Computed values

Crystal & Symmetry & Method & Remark & Density of states within about 0.4 eV of the Fermi level [states/eV per atom] & Spin polarisation near the Fermi level [%] & Highest zone-centre vibration of the computed cell [cm⁻¹] & Largest spin moment on one atom [μB] \\
\hline
Zr$_{2}$FeRh & #65 & PBEsol & doubtful: it relaxed to a cell whose proportions differ from the given one's by over 8% & 0.730 & 25.13 & 251.7 & 1.037 \\